At the PBEsol at r2SCAN's lattice level, a substitutional zirconium impurity at the indium site complexed with the oxygen self-interstitial in bixbyite indium oxide in Ia3̄ (C1 geometry, q = -1) shows a bond length r(O–Zr) at the defect centre (80-site cell, one-point Brillouin-zone sampling) of 2.006 Å.